Computed values

| Compound | Space group | Functional | Remark | Formation energy per atom [eV/atom] |
|---|---|---|---|---|
| Bi3GaHf2 | No. 115 | r²SCAN | - | -0.20 |
| Al3RuTi2 | No. 156 | r²SCAN | - | -0.21 |
| HfPdZn2 | No. 216 | r²SCAN | - | -0.43 |
| AlBi3S6 | No. 160 | rVV10 | - | -0.59 |
| AlMnSn | No. 107 | LDA | - | 0.08 |
| GaNi4Y | No. 65 | optB88-vdW | doubtful: it includes the strain energy of another functional's geometry | -0.52 |
| Sr2CaCu | P4mm | PBEsol+D3(BJ) | doubtful: it includes the strain energy of another functional's geometry | 0.09 |
| Au2BaP6Si4Sr | No. 6 | HSE06 | - | -0.51 |
| MoNi | No. 51 | RPA@r2SCAN | - | 0.00 |
| C2CuGaZr4 | No. 187 | PBEsol | - | -0.62 |
| In8P7As | P3m1 | PET-OMat-S (machine-learned potential) | - | -0.23 |
| InN4Sc2Y | No. 139 | PET-MAD-S 1.6 (machine-learned potential) | - | -1.54 |